First-principles data

Task: estimate the HSE06 result for He_{i} diffusion in zincblende indium phosphide (path: the lowest for long-range travel, charge 0) (remark: a rival form or path lies close; the same calculation in r2SCAN missed its lab check).
Answer: lowest principal component of the activation elastic dipole tensor, transition state minus the orientation average of the ground state (positive if the crystal expands) -1.8 eV, intermediate principal component of the activation elastic dipole, saddle point minus orientation-averaged ground state (positive if it expands the crystal) 2.4 eV and max. principal value of the migration dipole tensor, transition state minus orientational average of the ground state (> 0 for expansion) 2.4 eV

Task: estimate the r2SCAN result for one extra W atom in iridium oxide (space group P42/mnm) (having taken the site of one Ir, which it pushed off).
Answer: QTAIM atomic charge q(W) 2.70 e, magnetic moment on the W atom 0 Bohr magnetons, Ω_rel 16.5 Å^3, shortest W-O interatomic distance 1.89 Å and shortest W-Ir interatomic distance 2.40 Å

Q: What does r2SCAN give for a Zn atom (bonded to 5 O; 3.41 Å from the defect) at an O vacancy (charge +2; the missing O was bonded to 1 In, 1 Ga and 1 Zn; nearest metals Ga at 1.9 Å, Zn at 2.1 Å, In at 3.0 Å, In at 3.1 Å and In at 3.4 Å) in amorphous In-Ga-Zn oxide (In:Ga:Zn = 1:2:1) (remark: such values missed their lab check; a learned potential made the glass; the structure isn't a minimum in HSE06; includes a lasting rearrangement of the glass)?
A: The electric quadrupole interaction constant C_Q(⁶⁷Zn) is -11.2 MHz and the quadrupolar asymmetry parameter ηQ is 0.65.

Task: estimate the PBEsol ΔSCF on r2SCAN+rVV10 geometries result for a surface Au atom (bonded to 9 Au, and to N of the adsorbate; 0.2 Å above the adsorbate-free surface's top heavy atom; one of 2 alike) beside the adsorbed product of the step SiMe3(NMe2) → SiMe3* + NMe2* on clean Au(111) surface (coverage 0.86 per nm²) (remark: its lab check passed, but had no case like this; the real surface's full reconstruction is left out; the product may have lower forms).
Answer: Au 4f7/2 BE (vs. EF, one-point calibration to experiment) 83.49 eV and ΔBE(Au 4f7/2) vs. the substrate peak -0.45 eV

Q: What does PBEsol give for the band of the bend of NH bonded to Hf and Si (mixed with the N-C stretch of CH3 bonded to N; 2 modes per cell) at the reacting site after the step N-H* + Hf(NEtMe)4 → N-Hf(NEtMe)3* + HNEtMe on 2×1-reconstructed (100) face of silicon with each row consisting of identically oriented NH2–Si–Si–H dimers (1.2 nm² cell) (remark: not checked against measurements; the product may have lower forms)?
A: The surface-normal component of the infrared intensity per cell is 51 km/mol.

Task: estimate the LAK on r2SCAN geometries result for 4H-SiC:O (P63mc, 1.56% of C sites, [O] = 7.6×10²⁰ cm⁻³) (periodic array of neutral dopants, site beside 4 Si (quasi-cubic), at the undoped r2SCAN lattice, site symmetry m, no spin-orbit coupling) (remark: not checked against measurements; another form is close in energy, and other methods may prefer it; one dopant per cell can't show mixed charge states).
Answer: free-carrier-to-dopant ratio n_free/N_dop (carriers in host bands) 0.00

Task: estimate the r2SCAN+rVV10 result for Ge+Sn co-substituted ZrO2 with the tetragonal P42/nmc structure (cation-site fractions: 3.12% Ge, 3.12% Sn) (stress-free, one quasi-random Zr30GeSnO64 cell).
Answer: mass density 6.107 g/cm³ and effective polar phonon wavenumber 218 cm^-1

Task: estimate the r2SCAN result for Ga_{i} diffusion in molybdenum mononitride (space group Pnma) (axes b < c < a) (remark: not checked against measurements; the perfect host can distort, which makes this less sure).
Answer: Em along [010] 2.04 eV, migration barrier within the (100) plane 2.12 eV, migration barrier in all three dimensions 2.77 eV, formation energy of the highest transition state for Ga migration, referenced to bulk Ga 9.81 eV, ΔE (true interstitial − most stable form, on a host atom's site) 0.83 eV and migration barrier for purely interstitial diffusion, without occupying a host lattice site 1.95 eV

Task: estimate the r2SCAN ΔSCF on r2SCAN+rVV10 geometries result for a C atom (in C3H9O2Si; bonded to 3 H and Si) of the adsorbed product of the step O-H* + SiMe(OMe)3 → O-SiMe(OMe)2* + MeOH on silanol-terminated SiO2 (α-cristobalite, (101) face) with 4.9 single ≡Si–OH sites per nm² (coverage 0.61 per nm²) (remark: not checked against measurements; the product may have lower forms).
Answer: core-level C 1s binding-energy shift (relative to C bonded to 3 H and Si in gaseous SiMe(OMe)3) 0.50 eV, initial-state part of the C 1s shift (relative to C bonded to 3 H and Si in gaseous SiMe(OMe)3) 1.04 eV and final-state (screening) part of the C 1s shift (relative to C bonded to 3 H and Si in gaseous SiMe(OMe)3) -0.54 eV

Q: What does RPBE give for tungsten carbide (space group P-6m2) (WC-type structure, under a constant hydrostatic pressure of 8 GPa, in tension along [0001], other stresses relaxed, stress and strain counted from the hydrostatic state) (remark: not checked against measurements; in r2SCAN an instability sets in before the peak)?
A: The ideal tensile strength (ITS, first local maximum in true stress) is 108.2 GPa and the critical engineering strain εc at peak tensile stress is 27.5 %.

Task: estimate the HSE06 result for N on B's site in h-BN (space group P63/mmc) (at the measured lattice, charge +1, spin 1/2, about D3h symmetry, nucleus: B with 3 N at 1.44 to 1.46 Å, 4.35 Å from the atom with the most spin, mean of 3 alike) (remark: in a test radical the isotropic part was over 25% off the all-electron value).
Answer: smallest-magnitude principal value of the ¹¹B hyperfine tensor -0.37 MHz, ¹¹B principal hyperfine component A2 (intermediate in magnitude) -1.21 MHz, largest-magnitude principal value of the ¹¹B hyperfine tensor -1.49 MHz and core-polarization contribution to the ¹¹B isotropic hyperfine coupling constant -0.02 MHz

Task: estimate the CCSD(T)//PBE0-D3(BJ) result for the gas-phase reaction NiCp2 + HF → NiCpF + CpH (remark: not checked against measurements; the program warned about an electronic state).
Answer: enthalpy of reaction at 298 K 82.7 kJ mol⁻¹